Calculated properties

formula  system  method  remark  change in band position relative to the Fermi level in cation plane 1 on introducing the defect [eV]  change in band position relative to the Fermi level in cation plane 2 on introducing the defect [eV]  change in band position relative to the Fermi level in cation plane 3 on introducing the defect [eV]  change in band position relative to the Fermi level in cation plane 4 on introducing the defect [eV]  change in band position relative to the Fermi level in cation plane 5 on introducing the defect [eV]  change in band position relative to the Fermi level in cation plane 6 on introducing the defect [eV]
a shorted capacitor of polar (Pca21) ZrO2 (001) between O-ended IrO2(100) electrodes  8 cation planes thick, rutile IrO2 strained to fit the film, single domain, polarization counted from cubic fluorite, polarized from bottom to top, with one O moved from the film's outermost layer into the electrode at the bottom interface, one per 80 Å², neutral cell, planes counted from the interface that the polarization points away from  r2SCAN+rVV10  not checked against measurements; an electrode reconstructed; the film didn't stay uniform, so its phase and any polarization are only the starting ones  -0.09  -0.13  -0.14  -0.13  -0.11  -0.08
slab of Pca2_1 Hf0.5Zr0.5O2(111) in contact on both sides with the (111) surface of short-circuited iridium electrodes  6 cation planes thick, ordered alloy, fcc Ir strained to fit the film, abrupt single-domain model, polarization counted from cubic fluorite, polarized from bottom to top, with one O vacancy just under cation plane 2 from the bottom (by its place in the cubic fluorite), on a site that is threefold in the bulk, one per 45 Å², neutral cell, planes counted from the interface that the polarization points away from  r2SCAN+rVV10  not checked against measurements; the defect may be spread over several sites  -0.12  -0.04  -0.24  -0.14  -0.08  -0.02